First-principles data

r2SCAN run on triclinic K24Ag7RhF48 (space group #2) finished: theoretical density = 3.42 g cm⁻³, formation energy ΔEcp relative to the most competing phases = -2 meV/atom, atomization energy per atom = 3.49 eV/atom
r2SCAN run on Ta4MoC4 (space group I4/m) finished: theoretical density = 13.46 g cm⁻³, formation energy ΔEcp relative to the most competing phases = -10 meV/atom, atomization energy per atom = 8.17 eV/atom, density of states at the Fermi energy = 0.24 per eV per atom
r2SCAN run on tetragonal LuNi2Ge2 (space group #139) finished: theoretical density = 9.43 g cm⁻³, formation energy ΔEcp relative to the most competing phases = -27 meV/atom, atomization energy per atom = 4.93 eV/atom, density of states at the Fermi energy = 0.59 per eV per atom
r2SCAN+rVV10 run on ZnIn2SnP4 (space group I-42m) finished: theoretical density = 4.67 g cm⁻³, formation energy ΔEcp relative to the most competing phases = 7 meV/atom, atomization energy per atom = 3.38 eV/atom
r2SCAN run on orthorhombic perovskite praseodymium indate finished: theoretical density = 7.28 g cm⁻³, formation energy ΔEcp relative to the most competing phases = -30 meV/atom
r2SCAN run on tetragonal Zr2P3S (space group #99) finished: theoretical density = 5.01 g cm⁻³, formation energy ΔEcp relative to the most competing phases = 37 meV/atom, atomization energy per atom = 5.32 eV/atom, density of states at the Fermi energy = 0.18 per eV per atom
r2SCAN+rVV10 run on PbS2 (space group I4/mcm) finished: theoretical density = 6.42 g cm⁻³, formation energy ΔEcp relative to the most competing phases = 27 meV/atom, atomization energy per atom = 3.51 eV/atom
r2SCAN+rVV10 run on tetragonal La4Sb2O (space group #139) finished: theoretical density = 6.72 g cm⁻³, formation energy ΔEcp relative to the most competing phases = 78 meV/atom, atomization energy per atom = 5.37 eV/atom, density of states at the Fermi energy = 0.74 per eV per atom